Computed values

Crystal, Space group, Case, Theory, Remark, Result
a-SiO2 with an OH site density of 4.1 sites/nm², -, "reaction OH* + OctPO3H2 → C8H18O3P* + H2O (OctPO3H2 = octylphosphonic acid), surface cell area 2.90 nm², p = 10 Pa", transition-state theory on HSE06-D3(BJ)//r²SCAN+rVV10, r2SCAN+rVV10 missed its lab check on sticking probabilities; one patch of a glass that a learned potential made; the slab has a lower form; with estimated vibrations, "Ea(from adsorbed state, 250 °C) in the Arrhenius rate law 1.06 eV; log10 of the first-order rate constant for reaction of the adsorbed species, in s⁻¹, at 250 °C 1.6; log10(k_−1/s⁻¹) for the reverse step at 250 °C 7.2; log10 of the probability of reaction per gas-surface collision at 250 °C -2.0"
Al2Y, No. 227, "randomly located yttrium vacancy defects (V_Y), Y-site fraction 18%, overall site fraction 5.9/100", GGA-PBEsol, -, "root-mean-square displacement of atoms from their ideal lattice positions 0.09 Å; largest principal strain against the perfect crystal at equal volume (in any cell, uncertain by up to 2 points) 0.3 %"
bare (110) face of tungsten, -, "reaction MoOF4 → MoF4* + O* at a full inhibitor layer of aniline (bound by aniline → C6H6N* + ½ H2; 2.0 per nm²), 1.48 nm² of surface per supercell", r²SCAN+rVV10, -, r‡(Mo–O) for the reacting atoms 2.27 Å; r‡(Mo–W) for the reacting atoms 2.53 Å; r‡(O–W) for the reacting atoms 2.04 Å
bare monoclinic HfO2(-111), -, "top Hf atom (originally bonded to 6 O) carrying 3 HCOO (the surface has 3 H on its O atoms), 1.31 nm² cell", r²SCAN+rVV10, a state may be metastable, Bader atomic charge of Hf 2.76 e; overall QTAIM (Bader) charge of the ligands -2.26 e; Hf atom outward displacement 0.04 Å; shortest bond distance from the Hf atom to the surface 2.06 Å; remaining back-bond count of the Hf atom to the surface 5
hydroxylated wz-ZnO(0001) (5.6 μ-OH nm⁻²), -, "surface O atom (bonded to H and Zn, and to Zr of the adsorbate; donating an H bond to O; 0.5 Å above the adsorbate-free surface's top heavy atom) beside the adsorbed product of the step O-H* + Zr(NMe2)4 → O-Zr(NMe2)3* + HNMe2, surface coverage 0.92 nm⁻²", r²SCAN ΔSCF on r²SCAN+rVV10 geometries, "its lab check passed, but had no case like this; the slab has an unscreened polarization field; the slab's own field lowers the top's lines by roughly 0.2 eV against the substrate's; the product may have lower forms", O 1s core-electron binding energy (CEBE) from the adsorbate-free substrate's vacuum level on a scale anchored to one measured line 534.22 eV; XPS chemical shift of O 1s from the substrate component 0.95 eV; initial-state component of the O 1s binding energy shift with respect to the substrate line 0.06 eV
"polar orthorhombic (Pca21) Hf0.5Zr0.5O2 with Y on 6.25% of the cation sites, compensating vacancies on 1.56% of the O sites and uncompensated vacancies on 3.12% of the O sites", -, "stress-free, one quasi-random Hf15Zr15Y2O61 cell, single domain, axis 1 the long one and 3 along the polarization as counted from fluorite", r²SCAN+rVV10, not checked against measurements, "piezoelectric charge constant d33 -3.6 pm/V; piezoelectric charge constant d31 -0.9 pm/V; piezoelectric charge constant d32 -2.5 pm/V; piezoelectric charge constant d15 -2.2 pm/V; piezoelectric charge constant d24 7.5 pm/V; substrate-clamped piezoelectric response d33,f along c -4.81 pm/V"
F on O's site in amorphous InGaZnO4, -, "at an O site originally bonded to Zn at 1.97 Å, Ga at 2.01 Å, In at 2.11 Å, In at 2.54 Å", r²SCAN, a learned potential made the glass; not checked against measurements; one site in one model; in a larger cell the conduction band may take its electrons; includes a lasting rearrangement of the glass; a lower form of another sort isn't counted, trap depth Ec − Et (+1/-1) -0.98 eV
a-Al2O3-coated a-InGaZnO4, -, Ga atom (bonded to 4 O at 1.88 to 2.13 Å and 1 N at 1.95 Å; bonded to the added N; 1.1 Å into the amorphous InGaZnO4 from the interface) at an O vacancy with added N (charge 0; spin moment 1 μB; 0.6 Å into the amorphous InGaZnO4 from the interface) in a stack, r²SCAN ΔSCF on HSE06 geometries, atoms' shifts narrowly missed their lab check; one small model of the interface; the mean of any spin-split line, Ga 2p chemical shift from the average binding energy in the bulk-like region of the amorphous InGaZnO4 in the absence of the defect -0.03 eV
rock salt Al0.67Sc0.33N with P on 8.33% of the anion sites, -, "relaxed lattice parameters and positions (zero stress), one Al32Sc16P4N44 SQS, no configurational averaging", GGA-PBEsol, not checked against measurements, a-axis lattice parameter 4.311 Å
the gas-phase reaction B(NEtMe)3 + H2S → B(NEtMe)2(SH) + HNEtMe, -, -, CCSD(T)//PBE0-D3(BJ), not checked against measurements, reaction enthalpy ΔHr at T = 298 K 20.1 kJ mol⁻¹
(100)-cut slab of alpha-PbO2-type TiO2 (Pbcn) with 6 cationic layers and vacuum on both sides, -, "clean slab, indexed to a 4.5 × 5.5 × 4.9 Å bulk cell", LDA on r²SCAN+rVV10 geometries, not checked against measurements, surface formation energy (mean of both faces) 1.51 J m-2; abs(E_vac(top face) − E_vac(bottom face)) 0.00 eV
H-terminated Si0.5Ge0.5(100)-(2×1) with one H per dimer atom, -, "etch step (*Ge)(*GeH)(*Si)SiH + H(g) → (*GeH)(*Si)SiH2 + *Ge• (H• breaking the Si-Ge back bond, from the Si side), at a site with one Si that starts bonded to H at 1.49, Si at 2.36, Ge at 2.40 and Ge at 2.45 Å, whose 2.40 Å bond breaks, 1.22 nm² cell", HSE06-D3(BJ)//r²SCAN+rVV10, not checked against measurements; one random arrangement of the alloy, ΔE_rxn from isolated reactants to product -1.02 eV
pair of neutral Be and C atoms in vacuum, -, most stable electronic state found within the spin-unrestricted approach, scalar-relativistic r²SCAN, -, excess of α over β electrons at an interatomic distance of 0.05 Å 0.00; excess of α over β electrons at an interatomic distance of 0.07 Å 0.00; excess of α over β electrons at an interatomic distance of 0.1 Å 0.00; excess of α over β electrons at an interatomic distance of 0.125 Å 0.00; excess of α over β electrons at an interatomic distance of 0.15 Å 0.00; excess of α over β electrons at an interatomic distance of 0.2 Å 0.00
one Al atom filling a monovacancy 2.1 Å beneath the Mo(110) surface, -, -, r²SCAN+rVV10 on rescaled rev-vdW-DF2 geometries, the same calculation in rev-vdW-DF2 missed its lab check on pure metals, energy to replace one molybdenum atom with aluminum using the elemental solids as reservoirs -0.49 eV; energy change on moving the impurity to this site from an equivalent site 4.4 Å below the surface 0.14 eV
beta-Si3N4, No. 176, "N_Si center, global-minimum configuration found for each charge state", DD-r²SCAN, not checked against measurements, "lowest diagonal component of the elastic dipole tensor in its principal axes, for charge state +1 and a Fermi level at the valence band edge (positive if it swells the crystal) -19.9 eV; median eigenvalue of Pij for q = +1 and EF = Ev (positive = lattice expansion) -19.7 eV; P1 in the +1 charge state for EF = Ev (elastic dipole principal values ordered P1 ≥ P2 ≥ P3, positive for dilatation of the crystal) -16.4 eV"
SnHCl⁺ (rearranged) + H dissociation channel of gas-phase SnH2Cl⁺, -, -, ωB97M-V//ωB97X-D3(BJ), not checked against measurements, dissociation energy (T = 0 K) 2.26 eV
pristine (-111) facet of monoclinic-phase HfO2, -, "ordered monolayer of the sulfonic acid C6H6O3S (R-SO3H → RSO3* + H*, R = phenyl, H* on a surface anion), 4.58 molecules/nm², 2 per cell", rev-vdW-DF2, not checked against measurements, "monolayer formation energy per molecule from the uncoated substrate and the vapor (negative values favorable) -2.55 eV; ΔE_rxn per unit area (vs uncoated surface + gas, negative if exothermic) -11.7 eV/nm²"
Ni lattice-matched in-plane to an Ag(100) substrate, -, -, rev-vdW-DF2, the same calculation in r2SCAN+rVV10 missed its lab check on wetting, "differential formation energy per atom of monolayer 1, unstrained bulk metal reference (wetting if negative) 1.21 eV; energy change per atom on transferring metal from its unstrained bulk to monolayer 2 -0.09 eV; energy change per atom on transferring metal from its unstrained bulk to monolayer 3 0.15 eV; γ(1 ML/substrate) − γ(bare substrate), with μ_metal = E_bulk 2.29 J m-2; E_buried − E_overlayer per film atom, for the first monolayer under the top substrate layer -0.66 eV"
gaseous MgH(NEtMe), -, name: (ethylmethylamido)hydridomagnesium, binary-encounter-Bethe (BEB) theory on Hartree-Fock orbitals with an ωB97M-V threshold, not checked against measurements, maximum total EI cross section 14.0 Å²; electron energy at the ionization cross section maximum 68 eV
a-Al2O3 with an OH site density of 7.2 sites/nm², -, "reaction [C5HF6O2]* + MoO2Cl2 → Cl* + [C5HF6O2]MoO2Cl at a full inhibitor layer of hexafluoroacetylacetone (enol) (bound by Hhfac + OH* → C5HO2F6* + H2O; 2.7 per nm²), less one molecule per cell,, 1.11 nm² of surface per supercell", rev-vdW-DF2//r²SCAN+rVV10, not checked against measurements; one patch of a glass that a learned potential made; the slab has a lower form, reaction energy between isolated reactants and isolated products 1.11 eV
layered hexagonal (held flat) GaN with Y on 33.3% of the cation sites, -, "clamped to the wurtzite phase's (0001) plane at 0% biaxial strain, one quasi-random Ga32Y16N48 cell", r²SCAN+rVV10, not checked against measurements, a-axis lattice parameter 3.398 Å; c 5.181 Å
zincblende InP, No. 216, "Y_In center, charge q = 0, n_def = 1×10²⁰ cm⁻³", PBEsol (partly with r²SCAN force constants) + T-matrix and Boltzmann transport, the same calculation in r2SCAN missed its lab check, lattice thermal conductivity (LTC) at T = 200 K 30.2 W/m-K; lattice thermal conductivity (LTC) at T = 400 K 16.7 W/m-K; lattice thermal conductivity (LTC) at T = 600 K 11.3 W/m-K
the reaction Ti(C2H4)F3* → TiF3* + C2H4* on Al-terminated Al3Ti(110), -, -, harmonic transition-state theory on RPBE//rev-vdW-DF2, -, "log10 of the forward rate coefficient in s⁻¹ at 200 °C 4.8; log10 of the forward rate coefficient in s⁻¹ at 300 °C 6.3; log10 of the forward rate coefficient in s⁻¹ at 400 °C 7.3; log10(k_rev/s⁻¹) at 300 °C, per site at unit coverages 11.9"
the transition state of the gas-phase ligand exchange Cu(acac)2 + SiH3N(CH3)2 → Cu(N(CH3)2)(acac) + SiH3OC(CH3)(CHC(CH3)(O)), -, doublet path; acac: acetylacetonate, ωB97X-D3(BJ), -, imaginary frequency ν‡ (absolute value) 61 1/cm; total Hirshfeld charge of the reactant 1 fragment 0.05 e; sum of atomic spin populations over the first reactant 0.64
Si in-diffusion at Al/Ni-terminated NiAl(110), -, "1.4 Si atoms/nm², from its most stable site on the surface to that 2.15 to 4.3 Å deep", r²SCAN+rVV10 on rescaled rev-vdW-DF2 geometries, not checked against measurements, overall barrier height excluding zero-point energy 4.44 eV
ZrCl3(AsH3)⁻ formation by electron attachment to gas-phase ZrCl4(AsH3) with loss of a neutral chlorine atom, -, -, ωB97M-V//ωB97X-D3(BJ), not checked against measurements, 0 K thermochemical limit for the reaction 3.36 eV
bare (111) face of copper, -, "full inhibitor layer of chlorotrimethylsilane (bound by SiMe3Cl → SiC3H9* + Cl*), inhibitor coverage 2.0 nm⁻² (molecules), 1.48 nm² cell", r²SCAN+rVV10, this layer may not form, "vacuum level relative to the Fermi level, E_vac − EF 4.25 eV"
the gas-phase protolysis AlCl3 + HI → AlCl2I + HCl, -, -, r²SCAN-D4//ωB97X-D3(BJ), the same calculation in ωB97M-V missed its lab check on activation energies; the saddle lies below the separated products, "enthalpy of activation at 298 K (singlet pathway, from separated reactants) -19.6 kJ mol⁻¹"
tetragonal (P42/nmc) HfO2 with Lu on 6.25% of the cation sites and Ta on 6.25% of the cation sites, -, "stress-free, one quasi-random Hf28Lu2Ta2O64 cell", r²SCAN+rVV10, "this method missed its lab check; the tetragonal cell is distorted, and is tetragonal only on average; functionals disagree widely", "mean strain-clamped static permittivity, electronic plus ionic 44.5; ε_min^S (static, smallest principal value) 19.4; intermediate principal low-frequency dielectric constant at constant strain, ionic plus electronic 51.2; highest principal static relative permittivity at constant strain 62.8"
gas-phase reaction TaI → Ta + I, -, -, a collision-limit estimate on PBE0-D3(BJ), not checked against measurements; spin-orbit coupling is treated only roughly; a ground state's spin is unsure, upper bound on log10(k∞/s⁻¹) at 200 °C -14.8; upper bound on log10(k∞/s⁻¹) at 300 °C -9.7; upper bound on log10(k∞/s⁻¹) at 400 °C -6.2
Os, No. 194, "unsupported 1.9-nm-thick nanosheet with (10-10) faces, made, 16-atomic-layer slab, Os-terminated on both sides with an unrelaxed first interlayer spacing of 0.79 Å", RPBE on rescaled r²SCAN geometries, not checked against measurements, excess energy with respect to bulk at 0 K 0.300 eV atom⁻¹; excess energy per unit nominal surface area at 0 K 3.19 J m-2
the gas-phase dissociation Ni(CO)3(SMe2)⁺ → Ni(CO)2(SMe2) + CO⁺, -, -, ωB97M-V//ωB97X-D3(BJ), not checked against measurements; the double hybrid and the other functionals disagree, dissociation energy (T = 0 K) 8.36 eV